crystal  symmetry  system  method  remark  cell volume per atom [Å³ per atom]
C2SiSn  P-4m2  +3% biaxial strain in the (110) plane  PBE+D3  doubtful  13.4
SnBi2Te4  I-4m2  at 2 GPa  PET-OMAD-S (machine-learned potential)  -  32.4